{"compound": "wurtzite GaN", "space_group": "P63mc", "system": "Ge on Ga's site next to P on N's site, charge +1, Cs symmetry, local vibrational mode: the highest of 3, mainly a stretch of Ge-P, in a phonon gap", "method": "DFT (r2SCAN)", "fractional contribution of the defect's phosphorus atom to the kinetic energy of the mode": 0.72, "fractional contribution to the mode kinetic energy from a Ge neighbour 2.17 Å away from the P of the defect": 0.20, "angle of the mode eigenvector to the crystallographic c axis at the defect's phosphorus atom [degrees]": 67}